Computed values

crystal	space group	system	functional	directional harmonic mean hole mass ⟨1/m$_h$*⟩⁻¹ [m_0]
La3YAl2O9	P3m1	-	r2SCAN	4.214
Ag$_2$PbGeO$_4$	#23	at 12 GPa	SCAN	0.798